Simulation summary

r2SCAN meta-GGA predicts that the (010) face of MnFe₄Ni (No. 38) (slab thickness = 7.1 Å) (remark: doubtful) has a surface energy of 2.29 J/m2.
PET-OMAD-S (machine-learned potential) gives the (110) face of MgRhPdZn (No. 216) (slab thickness = 4.3 Å) a surface energy of 1.46 J/m2.
HSE06 hybrid DFT predicts that the (110) surface of MgPdAuZn (F-43m) (6.6 Å film) (remark: doubtful: it includes the strain energy of another functional's geometry) has a surface energy of 1.00 J/m2.
HSE06 hybrid DFT gives the (100) face of B₅As₃Sb₂ (No. 5) (slab thickness = 15.7 Å) (remark: doubtful: it includes the strain energy of another functional's geometry) a surface energy of 1.78 J/m2.
WC predicts that the (010) face of CsCNSe (No. 62) (slab thickness = 15.9 Å) (remark: doubtful: it includes the strain energy of another functional's geometry) has a surface energy of 0.10 J/m2.
SevenNet-0 (machine-learned potential) gives the (100) surface of CaY2O2 (I4/mmm) (3.9 Å film) a surface energy of 0.60 J/m2.
HSE06 hybrid DFT gives the (112̄0) face of Ti₃TaIn₂C₂ (No. 156) (slab thickness = 4.7 Å) (remark: doubtful: it includes the strain energy of another functional's geometry) a surface energy of 2.38 J/m2.
MACE-MPA-0 (machine-learned potential) predicts that the (010) face of CaNb₂O₆ (No. 12) (slab thickness = 7.6 Å) has a surface energy of 0.78 J/m2.
HSE06 hybrid DFT predicts that the (100) face of PtSnS (No. 29) (slab thickness = 15.3 Å) has a surface energy of 1.14 J/m2.
mBEEF predicts that the (110) face of ordered HgSe₀.₅Te₀.₅ (No. 31) (slab thickness = 8.0 Å) (remark: doubtful: it includes the strain energy of another functional's geometry) has a surface energy of 0.19 J/m2.
revTPSS gives the (110) face of NaAlSe₂ (No. 122) (slab thickness = 11.7 Å) (remark: doubtful: it includes the strain energy of another functional's geometry) a surface energy of 0.42 J/m2.
r²SCAN+SOC predicts that the (110) face of W₈Mo (No. 139) (slab thickness = 20.0 Å) (remark: doubtful: it includes the strain energy of another functional's geometry) has a surface energy of 3.56 J/m2.